First-principles data

[DFT-PBEsol] La3GaB (C2/m) (remark: doubtful: a reported test of magnetic order or of stability may not show what is said of it): volume = 24.7 Å³/atom
[EAM (force field)] Cu8Au (Immm): volume = 12.5 Å³/atom
[DFT-r2SCAN] MgZn3SSe3 (Cm): volume = 22.8 Å³/atom
[PET-MAD-S 1.6 (machine-learned potential)] PtAg3 (Pm-3m): volume = 16.7 Å³/atom
[EAM (force field)] Ta2WCo12 (I4/m): volume = 12.1 Å³/atom
[DFT-PBEsol] Y2Ir6Al3B (P-6m2): volume = 15.9 Å³/atom
[DFT-r2SCAN] Sc2SbAsO8 (P-1): volume = 11.1 Å³/atom
[DFT-r2SCAN] BaAg4Zn (P-6m2): volume = 22.2 Å³/atom
[DFT-r2SCAN] Y2Co2In (P4/mbm) (remark: doubtful: it relaxed to a cell whose proportions differ from the given one's by over 8%): volume = 20.6 Å³/atom
[r2SCAN+D3(BJ)-ATM+SOC] ZrSe5 (Cmcm): volume = 26.5 Å³/atom
[PET-OMat-S (machine-learned potential)] MnFe2Al3 (P2/m): volume = 12.2 Å³/atom
[DFT-PBEsol] CaMnFeGe2 (I-4m2): volume = 16.2 Å³/atom